{"compound": "BaGa3", "space_group": "P63/mmc", "method": "PET-OMat-S (machine-learned potential)", "lowest q = 0 optical phonon frequency ν_opt (minus sign if imaginary) [1/cm]": 33.80}
{"compound": "ScAu4Zn3", "space_group": "P4/mmm", "method": "r²SCAN+SOC", "DOS within ~0.4 eV of E_F [states/eV per atom]": 0.343}
{"compound": "Hf3Zr2Ge3", "space_group": "P63/mcm", "system": "In_Ge defect, substitution level 1/12", "method": "HSE06", "DOS within ~0.4 eV of E_F [states/eV per atom]": 0.377}
{"compound": "Zn2TiSnO6", "space_group": "R3", "method": "LDA", "volume per atom [Å3/atom]": 10}
{"compound": "SrSnS2", "space_group": "Cm", "system": "Ba_Sr defect, 12.5% Ba-doped", "method": "B1WC", "computed max. energy gap near E_F [eV]": 1.124, "computed energy separation between the highest filled and lowest empty states [eV]": 1.124}
{"compound": "MgLaAg2", "space_group": "P63/mmc", "system": "Cd substituting for Ag, 1 in 16", "method": "WC", "DOS within ~0.4 eV of E_F [states/eV per atom]": 0.716}
{"compound": "PtZnIn", "space_group": "F-43m", "method": "PBEsol", "DOS within ~0.2 eV of E_F [states/eV per atom]": 0.396, "average v_F [10⁵ m/s]": 10.28, "Voigt–Reuss–Hill shear modulus [GPa]": 16.82, "Young's modulus E in the Hill approximation [GPa]": 48.08, "elastic modulus C11 [GPa]": 133.8, "elastic modulus C12 [GPa]": 103.8}
{"compound": "MgZn5SeTe5", "space_group": "P1", "system": "Ga_Zn defect (site 1 of 5), substitution level 1/10", "method": "optPBE-vdW", "remark": "doubtful: it includes the strain energy of another functional's geometry", "substitution energy E_sub [eV]": 1.0}
{"compound": "La9Ru4In5", "space_group": "I4/mmm", "system": "Ru_i (q = 0) defect, supercell of 36 atoms", "method": "r2SCAN", "greatest distance moved by any host atom [Å]": 0.614}
{"compound": "HfTaAl4", "space_group": "F-43m", "system": "neutral Al-on-Ta antisite, 24-atom cell, from the pure elements", "method": "r2SCAN", "ΔE_f [eV]": 1.5}
{"compound": "ZrSn4S10", "space_group": "C2/m", "system": "freestanding sheet, layer count 2", "method": "rev-vdW-DF2", "CBM depth below vacuum [eV]": 5.9}
{"compound": "(010)-oriented InPd4Sb3 surface", "space_group": "Imm2", "system": "film thickness 11.2 Å", "method": "LDA", "DOS within ~0.2 eV of E_F [states/eV per atom]": 0.651}
{"compound": "CsNa2CuO2", "space_group": "I4/mmm", "system": "V_Cu (q = 0) defect, 30-atom simulation cell, with respect to the elemental phases", "method": "r²SCAN+D4", "ΔE_f [eV]": 1.4}
{"compound": "ScCu4P2", "space_group": "R-3m", "method": "MGGAC", "DOS within ~0.2 eV of E_F [states/eV per atom]": 0.160}
{"compound": "(100)-oriented CuTa2O6 surface", "space_group": "P-1", "system": "film thickness 7.3 Å", "method": "r2SCAN", "remark": "not the ground state", "largest single-site spin moment (m_max) [μ_B]": 0.692}
{"compound": "Ta4VMoC4", "space_group": "P-1", "system": "Zr_Ta defect (site 2 of 2), substitution level 1/12", "method": "BLYP", "remark": "doubtful: it includes the strain energy of another functional's geometry", "substitution energy E_sub [eV]": -0.2}
{"compound": "Ti2As", "space_group": "P31m", "system": "Mo_Ti defect (11-fold site), substitution level 1/18", "method": "r2SCAN", "substitution energy E_sub [eV]": 1.5}
{"compound": "InGa4As2Sb3", "space_group": "R3m", "system": "Ge_Sb defect (site 3 of 3), substitution level 1/9", "method": "LDA", "remark": "doubtful: it includes the strain energy of another functional's geometry", "substitution energy E_sub [eV]": 0.5}
{"compound": "Cs2CaF4", "space_group": "I4/mmm", "system": "(001) surface, 22.1 Å film", "method": "LDA", "E_vac − E_VBM [eV]": 6.1}
{"compound": "Sr5Si2As", "space_group": "Fmmm", "system": "Sn_As defect, substitution level 1/4", "method": "r2SCAN", "DOS within ~0.4 eV of E_F [states/eV per atom]": 0.321}
{"compound": "(100)-oriented BaMg2AuZn surface", "space_group": "I4mm", "system": "film thickness 4.5 Å", "method": "r2SCAN", "work function φ [eV]": 2.6}
{"compound": "Co3Ni2O8", "space_group": "C2/m", "system": "(100) surface, 8.9 Å film", "method": "r2SCAN", "magnetic moment [μB/atom]": 0.4}
{"compound": "Mg2SeI2", "space_group": "P-3m1", "system": "freestanding sheet, layer count 2", "method": "r2SCAN", "CBM depth below vacuum [eV]": 3.3}
{"compound": "AgHS", "space_group": "Ama2", "system": "Cl_S defect, substitution level 1/8", "method": "PBEsol", "computed max. energy gap near E_F [eV]": 0.682, "computed energy separation between the highest filled and lowest empty states [eV]": 0.000}